Q: What does r2SCAN give for NiCaLiH$_6$ in F$\bar{4}$3m, cubic?
A: The shear modulus G is 24 GPa and the elastic modulus is 62 GPa.

Q: What does r2SCAN give for TiCu$_4$S$_4$ in I$\bar{4}$2m, tetragonal?
A: The volume per atom is 17.2 Å3/atom.

Task: estimate the the RPA on the volume (on r2SCAN's orbitals) result for SiNF in Pmn2$_1$, orthorhombic.
Answer: V$_0$ (RPA) 11.81 Å3/atom

Q: What does r2SCAN+DMFT at 600 K with a fixed double counting, paramagnetic give for Cr$_2$HgS$_4$ in Fd$\bar{3}$m, cubic?
A: The largest persistent on-site moment along one axis in the paramagnetic DMFT solution is 3.10 μ_B.

Task: estimate the r2SCAN result for PaUC2 in R-3m.
Answer: magnetic moment per atom 0.00 μB per atom

Q: What does r2SCAN+rVV10 give for the SnPb$_3$Te$_4$ (210) surface in Pm$\bar{3}$m, cubic?
A: The E$_{surf}$ is 0.41 J m-2.

Task: estimate the r2SCAN result for Sc5As4Te in R-3m.
Answer: volume per atom 21.5 Å3/atom

Q: What does r2SCAN give for Sn$_2$InNa in P2$_1$2$_1$2$_1$, orthorhombic?
A: The ΔH$_f$ is -0.21 eV/atom.

Q: What does r2SCAN+rVV10 give for TaSe in R$\bar{3}$m, rhombohedral?
A: The ΔH$_f$ is -0.69 eV/atom.

Task: estimate the r2SCAN+rVV10 result for the (311) surface of Gd2CdSe4 in Fd-3m.
Answer: E$_{surf}$ 0.73 J m-2

Task: estimate the r2SCAN result for Li$_2$SiO$_3$ in Cmc2$_1$, orthorhombic.
Answer: magnetic moment per atom 0.00 μB per atom

Q: What does r2SCAN give for Zn$_2$MgP$_2$ in P$\bar{4}$m2, tetragonal?
A: The ΔH$_f$ is -0.42 eV/atom.